Simulation summary

SrHg$_2$F$_8$ in I422, No. 97 by r²SCAN -> isochoric specific heat capacity (298 K) 0.380 J g⁻¹ K⁻¹